AlEt3 adsorbed on bare GaN(10-10), not dissociated, surface concentration 1.01E14 cm-2
functional: r²SCAN+rVV10
remark: at best metastable, as a reacted form is lower in r2SCAN+rVV10
E_def(surface): 0.67 eV
adsorbate contribution to the deformation energy: 2.04 eV
E_int between the deformed adsorbate and surface: -5.58 eV
adsorption energy contribution from nonlocal vdW correlation: -0.70 eV

CoCp2 adsorbed on bare monoclinic HfO2(001), coverage 0.95 per nm², intact
functional: r²SCAN+rVV10
remark: partly dissociated, with a bond stretched by over 18%; the surface is metastable, as it has a lower form; a bond of the surface opens
E_def(surface): 0.66 eV
adsorbate contribution to the deformation energy: 2.27 eV
E_int between the deformed adsorbate and surface: -4.28 eV
adsorption energy contribution from nonlocal vdW correlation: -0.76 eV

CH₄ on Ge(100)-(2×1) where every dimer carries one SH on one atom and one H on the other, the SH always on the same side of the row, not dissociated, surface concentration 0.78E14 cm-2
functional: r²SCAN+rVV10
E_def(surface): 0.00 eV
adsorbate contribution to the deformation energy: 0.00 eV
E_int between the deformed adsorbate and surface: -0.14 eV
adsorption energy contribution from nonlocal vdW correlation: -0.09 eV
adsorption-induced change in zero-point energy: 0.03 eV
highest harmonic vibrational frequency of the adsorbate: 3143 cm^-1

OH adsorbed on GaAs(100)-(2×2), ending in As-S pairs, coverage 0.78 per nm², intact
functional: r²SCAN+rVV10
remark: a self-trapped state could be lower; the gap nearly closes, so it's sensitive to the cell and method; a bond of the surface opens
E_def(surface): 1.25 eV
adsorbate contribution to the deformation energy: 0.01 eV
E_int between the deformed adsorbate and surface: -3.40 eV
adsorption energy contribution from nonlocal vdW correlation: -0.10 eV
adsorption-induced change in zero-point energy: 0.13 eV
highest harmonic vibrational frequency of the adsorbate: 3788 cm^-1